We ran MACE-MPA-0 (machine-learned potential) on AlNi5 (space group Cmmm) (-1.5% uniaxial strain along [001]) and found that its elastic strain energy is 0.761 meV per atom and its axial stress under uniaxial loading (tensile positive) is -1.443 GPa.
We ran DFT-r2SCAN on Ga6P2As3Sb (space group P-4m2) (+3% biaxial strain in the (001) plane) and found that its elastic strain energy is 14.96 meV per atom and its direction-averaged in-plane stress σip (positive for tension) is 3.370 GPa.
We ran DFT-r2SCAN on Hg4SiGe3Te4 (space group P3m1) (-2.25% biaxial strain in the (0001) plane, other dimensions held) (remark: doubtful) and found that its elastic strain energy is 4.795 meV per atom.
We ran DFT-r2SCAN on zinc(II) oxide (space group F-43m) (+1.2% uniaxial strain along [001]) and found that its elastic strain energy is 0.308 meV per atom and its axial stress under uniaxial loading (tensile positive) is 0.715 GPa.
When wurtzite cadmium(II) selenide (+1.5% uniaxial strain along [11-20], other dimensions held) is calculated with PET-MAD-S 1.6 (machine-learned potential), the elastic strain energy is 1.384 meV per atom and the axial stress under uniaxial loading (tensile positive) is 1.019 GPa.
When elemental silver (+3% biaxial strain in the (111) plane) is calculated with DFT-PBEsol (remark: doubtful), the elastic strain energy is 16.54 meV per atom.
When zinc-blende magnesium selenide (+1.5% biaxial strain in the (111) plane) is calculated with PBEsol+D3(BJ), the elastic strain energy is 2.722 meV per atom and the direction-averaged in-plane stress σip (positive for tension) is 1.223 GPa.
When Zn2Mg2STe3 (space group Pmm2) (+3% uniaxial strain along [100]) is calculated with DFT-r2SCAN, the elastic strain energy is 4.106 meV per atom and the axial stress under uniaxial loading (tensile positive) is 1.515 GPa.
We ran DFT-r2SCAN on PbK2Se2O8 (space group R-3m) (-0.8% biaxial strain in the (11-20) plane) and found that its elastic strain energy is 0.507 meV per atom and its direction-averaged in-plane stress σip (positive for tension) is -0.671 GPa.
When Ir4P4Te3S (space group R3) (-3% biaxial strain in the (0001) plane) is calculated with DFT-r2SCAN, the elastic strain energy is 32.82 meV per atom and the direction-averaged in-plane stress σip (positive for tension) is -10.30 GPa.
We ran PET-OMAD-S (machine-learned potential) on BeHgMgS3 (space group Imm2) (-4.5% biaxial strain in the (001) plane, other dimensions held) and found that its elastic strain energy is 39.02 meV per atom and its direction-averaged in-plane stress σip (positive for tension) is -7.538 GPa.
We ran MACE-MPA-0 (machine-learned potential) on delafossite CuInO2 (space group R-3m) (-0.75% uniaxial strain along [11-20]) and found that its elastic strain energy is 0.274 meV per atom and its axial stress under uniaxial loading (tensile positive) is -0.817 GPa.
We ran DFT (LDA) on GaInTe2 (space group P3m1) (+2.4% biaxial strain in the (0001) plane) and found that its elastic strain energy is 7.443 meV per atom and its direction-averaged in-plane stress σip (positive for tension) is 1.597 GPa.
When Ba2Sb (space group I4/mmm) (-1.5% uniaxial strain along [110]) is calculated with DFT-r2SCAN, the elastic strain energy is 1.262 meV per atom and the axial stress under uniaxial loading (tensile positive) is -0.641 GPa.
We ran SevenNet-l3i5 (machine-learned potential) on kesterite-type ZnCu2GeTe4 (-1% uniaxial strain along [100]) and found that its elastic strain energy is 0.259 meV per atom and its axial stress under uniaxial loading (tensile positive) is -0.294 GPa.
When MgCd3S2Se2 (space group R3m) (+2% biaxial strain in the (0001) plane) is calculated with DFT-r2SCAN, the elastic strain energy is 6.861 meV per atom and the direction-averaged in-plane stress σip (positive for tension) is 2.549 GPa.
We ran rigid-ion Morse (force field) on Mg2ZnO3 (space group I4/mmm) (+1.6% uniaxial strain along [001], other dimensions held) and found that its elastic strain energy is 2.105 meV per atom and its axial stress under uniaxial loading (tensile positive) is 4.328 GPa.
We ran DFT-r2SCAN on iridium triantimonide (space group Im-3) (-2.4% biaxial strain in the (111) plane) and found that its elastic strain energy is 19.95 meV per atom and its direction-averaged in-plane stress σip (positive for tension) is -5.423 GPa.
We ran MACE-MPA-0 (machine-learned potential) on GaAlSrB2O7 (space group R3) (-3% biaxial strain in the (0001) plane) and found that its elastic strain energy is 14.80 meV per atom and its direction-averaged in-plane stress σip (positive for tension) is -5.470 GPa.
When AlInPAs (space group R3m) (+1% biaxial strain in the (0001) plane) is calculated with DFT-r2SCAN, the elastic strain energy is 2.314 meV per atom and the direction-averaged in-plane stress σip (positive for tension) is 1.534 GPa.
When Ga2ZnSeSTe2 (space group P1) (-3% biaxial strain in the (100) plane) is calculated with DFT-PBEsol, the elastic strain energy is 11.23 meV per atom and the direction-averaged in-plane stress σip (positive for tension) is -2.392 GPa.
When Sr2AsCl (space group R-3m) (+3% biaxial strain in the (0001) plane, other dimensions held) is calculated with r2SCAN+rVV10, the elastic strain energy is 14.62 meV per atom and the direction-averaged in-plane stress σip (positive for tension) is 2.399 GPa.
We ran DFT-r2SCAN on Au3Cu (space group Pm-3m) (-1% biaxial strain in the (110) plane) and found that its elastic strain energy is 1.549 meV per atom and its direction-averaged in-plane stress σip (positive for tension) is -1.501 GPa.
We ran PET-MAD-S 1.6 (machine-learned potential) on InHf2N (space group P6_3/mmc) (+1% biaxial strain in the (11-20) plane) and found that its elastic strain energy is 2.579 meV per atom and its direction-averaged in-plane stress σip (positive for tension) is 2.450 GPa.
When Ba2CN2Br2 (space group C2/m) (-1.5% biaxial strain in the (001) plane, other dimensions held) is calculated with r2SCAN+D4, the elastic strain energy is 3.819 meV per atom and the direction-averaged in-plane stress σip (positive for tension) is -1.606 GPa.
When Cu2GeSSe2 (space group Cmc21) (+2.4% biaxial strain in the (010) plane, other dimensions held) is calculated with DFT-r2SCAN, the elastic strain energy is 11.52 meV per atom and the direction-averaged in-plane stress σip (positive for tension) is 3.563 GPa.
When WYN3 (space group R3c) (-1% uniaxial strain along [11-20]) is calculated with DFT-r2SCAN, the elastic strain energy is 0.467 meV per atom and the axial stress under uniaxial loading (tensile positive) is -1.560 GPa.
We ran PBEsol+U on zinc aluminum selenide (space group P-42m) (-0.75% uniaxial strain along [110]) and found that its elastic strain energy is 0.354 meV per atom and its axial stress under uniaxial loading (tensile positive) is -0.648 GPa.
We ran DFT-r2SCAN on Al4InSb5 (space group I-4m2) (-2.4% biaxial strain in the (001) plane) and found that its elastic strain energy is 9.555 meV per atom and its direction-averaged in-plane stress σip (positive for tension) is -2.147 GPa.
We ran DFT (LDA) on PbAt2 (space group P63mc) (-1.2% uniaxial strain along [11-20]) and found that its elastic strain energy is 0.428 meV per atom and its axial stress under uniaxial loading (tensile positive) is -0.278 GPa.
When SiGe (space group P3m1) (+4.5% biaxial strain in the (0001) plane) is calculated with DFT-r2SCAN, the elastic strain energy is 51.50 meV per atom and the direction-averaged in-plane stress σip (positive for tension) is 7.849 GPa.
When Pb5S2Se3 (space group I4/mmm) (-1.5% biaxial strain in the (001) plane) is calculated with DFT-PBEsol, the elastic strain energy is 6.187 meV per atom and the direction-averaged in-plane stress σip (positive for tension) is -2.506 GPa.